First-principles data

crystal; space group; case; functional; remark; E_surf [J/m^2]
Cu2MnSn; Cmcm; (001) surface, 8.6 Å film; r²SCAN; doubtful: it includes the strain energy of another functional's geometry; 0.9